{"formula": "PuIr₃B₂", "sg": "P6/mmm, hexagonal", "xc": "LDA", "lowest optical phonon at the zone centre (negative if imaginary) [cm⁻¹]": 86.78}